crystal & symmetry & case & functional & electron affinity [eV] \\
\hline
(001)-oriented CdAsP surface & I2_12_12_1 & terminated by P over 2 Cd, from the bulk band edges & r2SCAN & 4.52 \\
Ta4Rh5Sb5 & I-4 & (110) surface, ending in half a plane of Sb over Rh, from the bulk band edges & HSE06 & 3.44 \\